First-principles data

Compound, Theory, Remark, "Effective gate work function φm,eff [eV]"
Sn3Pt gate electrode on a-Al2O3, r²SCAN, a learned potential made the glass; this method failed a lab check: effective work function on HfO₂, 4.30
HfRh on amorphous ZrO2, r²SCAN, a learned potential made the glass; this method failed a lab check: effective work function on HfO₂, 3.81